DFT results

According to HSE06-D3(BJ) on r2SCAN+rVV10 geometries, one bromine atom on suspended defect-free graphene (remark: r2SCAN+rVV10 missed the one such barrier measured; bonds of the sheet break open; the atom probably desorbs more easily than it passes; partly strain, at r2SCAN+rVV10's lattice constant) has a ΔE‡ for passage through the sheet (from the landing site) of 15.41 eV.